Within PBE, neutral Ga on the Al site in rhombohedral AlGaPSb in R3m (28-atom supercell, elemental reference states) is found to have a defect formation energy of 0.1 eV.